## α-cristobalite SiO2(101) surface with 4.9 single silanol groups per nm², band of the Si-O stretch of O bonded to Hf and Si (mixed with the Hf-O stretch of O bonded to Hf and Si; one mode per cell) at the reacting site before the step Hf-O-H* + Ti(OMe)4 → Hf-O-Ti(OMe)3* + MeOH (earlier: HfCl4 binds at O-H and loses Cl as HCl, then H2O replaces the grafted group's Cl with OH, releasing HCl (three times)), A_cell = 1.6 nm²
rev-vdW-DF2 results
remark: such values missed their lab check in r2SCAN+rVV10
harmonic wavenumber: 1019 cm-1